EtCpH adsorbed on the Ru(0001) surface, EtCpH: 1-ethylcyclopentadiene by RPBE//rev-vdW-DF2 (remark: the same calculation in rev-vdW-DF2 missed its lab check) → adsorption energy E_ads (negative = bound) -0.53 eV, formation energy relative to CH4(g) and H2(g) 7.42 eV
amorphous SiO2 film surface with an areal OH density of 4.1/nm², reaction O-H* + HfCl4 → O-HfCl3* + HCl at a full inhibitor layer of benzotriazole (bound by benzotriazole + OH* → C6H4N3* + H2O; 2.1 per nm²), less one molecule per cell,, surface cell area 1.45 nm², p = 10 Pa by transition-state theory on ωB97M-V//r2SCAN+rVV10 (remark: not checked against measurements; one patch of a glass that a learned potential made; the reference layer relaxed to a lower form; the slab has a lower form; with estimated vibrations) → lg(r_net / s⁻¹) per site, competing pathways excluded, T = 150 °C -2.0, lg(r_net / s⁻¹) per site, competing pathways excluded, T = 250 °C 0.9, lg(r_net / s⁻¹) per site, competing pathways excluded, T = 350 °C 2.2
wurtzite GaN alloyed with Sc at 25% of the cation sites, (0001) film, equibiaxial strain 0%, one SQS realization, cell contents Ga36Sc12N48 by r2SCAN+rVV10 → volume per cation 24.00 Å^3, c/a axial ratio 1.589, mean internal coordinate u 0.3835, in-plane film stress, averaged over the two in-plane directions (tensile > 0) 0.0 GPa
electron-attachment-induced fragmentation of vapor-phase VS2 into VS⁻ and neutral S by ωB97M-V//ωB97X-D3(BJ) (remark: not checked against measurements; unsure, as CCSD(T) disagrees; a ground state's spin is unsure; spin-contaminated) → thermochemical threshold at 0 K 2.45 eV
interstitial O in amorphous In-Ga oxide (In:Ga = 3:1), charge -1, with O bonded to Ga at 1.90 Å, Ga at 2.08 Å, In at 2.14 Å, In at 2.49 Å by r2SCAN (remark: a learned potential made the glass) → Bader charge on that O atom -1.08 e
V_O filled by two H in low-density amorphous InGaZnO4 (mass density 4.75 g/cm³), avg. over sites by HISS (remark: a learned potential made the glass; not checked against measurements; a larger cell would probably lower r2SCAN's barrier at some sites) → lowest one-step barrier height ΔE‡ for converting a pair of M–H species to H2 (q = 0) 1.54 eV, minimum elementary-step reaction barrier from two metal-coordinated H to one metal-coordinated H plus a hydroxyl (defect charge 0) 1.64 eV
amorphous indium gallium zinc oxide with an atomic ratio of In:Ga:Zn = 4:2:3, O atom (bonded to 1 Ga and 3 Zn at 1.97 to 2.11 Å), quenched structure 5, no defects by LAK on r2SCAN geometries (remark: such values missed their lab check; a learned potential made the glass) → oxygen-17 quadrupolar coupling C_Q 4.08 MHz
single layer of SnS-type SnS, at +2% strain along the zigzag axis with the other axis held, in a form with the polar displacement turned along the zigzag axis, on the polar form's lattice by PBEsol (remark: not checked against measurements) → energy measured from that of the polar phase -3.39 meV per 4-atom cell